DFT results

According to r²SCAN, Zr₃NbO (space group Pm3̄m) has a first-step mass uptake from ice of 1.2 %.

According to r²SCAN, GaSiO3 (space group P-31m) has a first-step mass uptake from ice of 12.4 %.

According to r²SCAN, calcium ferrite-type CaAl2O4 (space group Pnma) has a first-step mass uptake from ice of 8.5 %.